Simulation summary

Calculations on the aminated m-HfO2(001) surface with bridging NH2 and bridging OH coverages of 3.8 and 3.8 nm⁻², respectively with HSE06 ΔSCF on r²SCAN+rVV10 geometries (remark: its lab check passed, but had no case like this; the surface is metastable, as it has a lower form) yield a core-level O 1s binding energy (interior line, about 5 Å deep, from the vacuum level, calibrated to one measured line) of 534.70 eV.